{"compound": "near-interface Si dangling bond with three C neighbours at nitrided SiO₂ on the (0001) and (000-1) faces of 4H-SiC", "system": "0.7 Å into the 4H-SiC from interface 1, the Si face, (0001), of 4H-SiC against nitrided SiO2, total charge 0, reaction: Si• + HF → Si-F + H", "method": "r2SCAN", "remark": "one path at one site in one model; the reactants have a lower arrangement; the products have a lower arrangement; only H's modes are counted; not checked against measurements", "ZPE(TS) − ZPE(initial state), H isotope [eV]": -0.180, "change in forward barrier height due to zero-point energy, deuterated [eV]": -0.128, "ΔZPE of the reverse barrier with hydrogen [eV]": 0.004, "ΔZPE‡_rev (D) [eV]": 0.003, "ΔE_ZPE (reaction, H) [eV]": -0.184, "change in reaction energy due to zero-point energy, deuterated [eV]": -0.130}
{"compound": "•C≡Si3 defect near the Al₂O₃/4H-SiC(0001) interface", "system": "1.0 Å into the 4H-SiC from interface 2, the C face, (000-1), of 4H-SiC against Al2O3, total charge +1, reaction: among the atoms of C-H + H in a bond of the channel, a step that breaks C-Si, C-H and Si-H and forms C-H, C-Si and O-Al", "method": "r2SCAN", "remark": "one path at one site in one model; a more direct path may be much lower; only H's modes are counted; the same calculation in HSE06 missed its lab check", "ZPE(TS) − ZPE(initial state), H isotope [eV]": -0.110, "change in forward barrier height due to zero-point energy, deuterated [eV]": -0.078, "ΔZPE of the reverse barrier with hydrogen [eV]": -0.108, "ΔZPE‡_rev (D) [eV]": -0.077, "ΔE_ZPE (reaction, H) [eV]": -0.002, "change in reaction energy due to zero-point energy, deuterated [eV]": -0.001}